DFT results

r2SCAN predicts that Tl2Pb2OsO6 in C2/m has a Pb-site field-gradient asymmetry parameter of 0.47, an EFG V_zz (Os) of 4.76 ×10²¹ V/m² and an Os-site field-gradient asymmetry parameter of 0.09.

r2SCAN gives Ag4Au4Al in I4/mmm an Ag-site field-gradient asymmetry parameter of 0.70, an EFG V_zz (Au) of 6.31 ×10²¹ V/m², an Au-site field-gradient asymmetry parameter of 0.99, a magnitude of e²qQ/h at the Au site of 83.5 MHz and a highest Au NQR frequency of 48.1 MHz.

r2SCAN predicts that KMo3S3 in P6_3/m has a S-site field-gradient asymmetry parameter of 0.09.

r2SCAN gives Nb2PdAu in P4/mmm a Nb-site field-gradient asymmetry parameter of 0.57.

r2SCAN gives SrLaAu2Ge2 in Imm2 a Ge-site field-gradient asymmetry parameter of 0.39.

r2SCAN predicts that YIrCuSi2 in I-4m2 has a Si-site field-gradient asymmetry parameter of 0.05.

r2SCAN predicts that W5RuIr6 in Immm has a Ru-site field-gradient asymmetry parameter of 0.33.

r2SCAN+rVV10 predicts that the 119Sn Mössbauer parameters of In2SnTe2 in C2/m has a Sn-site field-gradient asymmetry parameter of 0.18.